First-principles data

Calculations on H in an interfacial interstitial site of the Ge-on-Si(001) heterostructure (1.69×10¹⁴ per cm²) with r²SCAN yield an energy of an interstitial in bulk Si relative to the main interface site of 0.02 eV, a ΔE (interface interstitial minus main interface site) of 0.00 eV and an energy of an interstitial in bulk Ge relative to the main interface site of 0.25 eV.

With r²SCAN, we obtain for a crystalline Al3V gate electrode on amorphous HfO2, interfacial oxygen 4.5 nm⁻² (remark: a learned potential made the glass; this method failed its lab check) an EWF of 3.551 eV.